an O vacancy with added 2 H near the interface of amorphous Al2O3 on amorphous InGaZn4O7, 6.4 Å into the amorphous InGaZn4O7 from interface 1 / TASK (remark: one site in one model; shallow levels aren't counted; the passivant doesn't stay bonded at the defect; a nearby site is lower; a lower state of another sort isn't counted; includes a wider rearrangement of the stack) / most stable defect charge state with the Fermi energy at the amorphous InGaZn₄O₇ valence-band edge: 4 e / charge state of lowest formation energy at the conduction band minimum of amorphous InGaZn₄O₇: 0.00 e
O vacancy near the amorphous HfO₂/amorphous InGaZn₄O₇ interface, distance to interface 1 = 0.6 Å, in a-InGaZn₄O₇, nearest neighbors 1 × Ga, 1 × Hf, 1 × Zn / TASK (remark: one site in one model; shallow levels aren't counted; a nearby site is lower; a lower state of another sort isn't counted; includes a wider rearrangement of the stack; a lower structure may be missing) / most stable defect charge state with the Fermi energy at the amorphous InGaZn₄O₇ valence-band edge: 2 e / charge state of lowest formation energy at the conduction band minimum of amorphous InGaZn₄O₇: 0.00 e